{"formula": "Ag2ZnF5", "sg": "Cc", "case": "point defect Hg_Zn, 1 in 4", "xc": "LDA", "remark": "doubtful: it includes the strain energy of another functional's geometry", "substitution energy E_sub [eV]": 2.8}
{"formula": "Co7Ga", "sg": "Fm-3m", "case": "point defect Sn_Ga, 1 in 4", "xc": "PBEsol", "substitution energy E_sub [eV]": 1.0}
{"formula": "Sr5O4", "sg": "I4/m", "case": "Ba substituting for Sr (5-fold site), 1 in 20", "xc": "r²SCAN+D3(BJ)", "substitution energy E_sub [eV]": 0.6}
{"formula": "stannite Cu2CdSnS4", "case": "point defect Ca_Cu, 1 in 8", "xc": "PBEsol", "substitution energy E_sub [eV]": -2.0}
{"formula": "BaAl", "sg": "R-3m", "case": "point defect Tl_Al, 1 in 14", "xc": "PET-OMAD-S (machine-learned potential)", "substitution energy E_sub [eV]": -0.1}
{"formula": "ErMn2Si2", "sg": "I4/mmm", "case": "point defect La_Er, 1 in 5", "xc": "PET-OMat-S (machine-learned potential)", "substitution energy E_sub [eV]": 0.7}
{"formula": "rutile RuO2", "case": "point defect H_O, 1 in 16", "xc": "r²SCAN+D3(BJ)-ATM", "remark": "doubtful: it includes the strain energy of another functional's geometry", "substitution energy E_sub [eV]": 2.7}
{"formula": "Cu2I3", "sg": "Cc", "case": "point defect Hg_Cu (site 2 of 2), 1 in 12", "xc": "OFR2", "remark": "doubtful: it includes the strain energy of another functional's geometry", "substitution energy E_sub [eV]": -0.2}
{"formula": "Pd2Si", "sg": "P31m", "case": "point defect Rh_Pd (4-fold site), 1 in 18", "xc": "MACE-MPA-0 (machine-learned potential)", "substitution energy E_sub [eV]": -0.1}
{"formula": "Cu2AlBS4", "sg": "I-4", "case": "point defect Sn_Al, 1 in 4", "xc": "PBEsol", "substitution energy E_sub [eV]": 2.9}
{"formula": "TaWMo2N4", "sg": "P-3m1", "case": "point defect Bi_Mo, 1 in 8", "xc": "PBEsol", "substitution energy E_sub [eV]": 6.0}
{"formula": "ZrGa2-type TiAl2", "case": "point defect Ru_Ti, 1 in 12", "xc": "HSE06", "substitution energy E_sub [eV]": 0.2}
{"formula": "ilmenite ZnSnO3", "case": "point defect Rh_Zn, 1 in 8", "xc": "HSE06", "remark": "doubtful: a missing or small moment may come from starting with too little spin, or none", "substitution energy E_sub [eV]": 3.4}
{"formula": "Cu2ZnSnO4", "sg": "Pmm2", "case": "point defect Ga_Zn, 1 in 4", "xc": "HSE06+D3(BJ)", "remark": "doubtful: it includes the strain energy of another functional's geometry", "substitution energy E_sub [eV]": 0.2}
{"formula": "SrNiSn3", "sg": "I4mm", "case": "point defect Ca_Sr, 1 in 5", "xc": "PBEsol", "substitution energy E_sub [eV]": 0.4}
{"formula": "LuZn12", "sg": "C2/m", "case": "point defect In_Zn (10-fold site), 1 in 24", "xc": "N12", "remark": "doubtful: it includes the strain energy of another functional's geometry", "substitution energy E_sub [eV]": 0.8}
{"formula": "Ga4AlAs5", "sg": "I-4m2", "case": "point defect Te_As (site 1 of 3), 1 in 15", "xc": "PET-OMat-S+D3(BJ) (machine-learned potential)", "substitution energy E_sub [eV]": 0.5}
{"formula": "InSb2Se3", "sg": "P-3m1", "case": "point defect As_Sb (3-fold site), 1 in 12", "xc": "r²SCAN+rVV10+SOC", "remark": "doubtful: it includes the strain energy of another functional's geometry", "substitution energy E_sub [eV]": -0.1}
{"formula": "In2Ga2Al3N7", "sg": "Cm", "case": "Mg substituting for Al (site 3 of 3), 1 in 6", "xc": "r²SCAN", "substitution energy E_sub [eV]": 3.1}
{"formula": "SnSi6Ge7", "sg": "Cm", "case": "point defect Sb_Ge (site 7 of 7), 1 in 21", "xc": "r²SCAN", "remark": "doubtful", "substitution energy E_sub [eV]": 1.1}
{"formula": "Hf3Ir5B2", "sg": "P4/mbm", "case": "point defect Co_Ir (4-fold site), 1 in 20", "xc": "r²SCAN", "substitution energy E_sub [eV]": 0.3}
{"formula": "Au2Ga2Sn", "sg": "P63/mmc", "case": "point defect Al_Ga, 1 in 12", "xc": "HSE06", "remark": "doubtful: it includes the strain energy of another functional's geometry", "substitution energy E_sub [eV]": -0.3}
{"formula": "AgZn2AlO4", "sg": "I-42m", "case": "Cl substituting for O, 1 in 20", "xc": "PBEsol+D3(BJ)", "remark": "doubtful: it includes the strain energy of another functional's geometry", "substitution energy E_sub [eV]": 2.1}
{"formula": "stannite Cu2ZnSiTe4", "sg": "I-42m", "case": "V substituting for Zn, 1 in 5", "xc": "vdW-DF2", "remark": "doubtful: it includes the strain energy of another functional's geometry", "substitution energy E_sub [eV]": 1.1}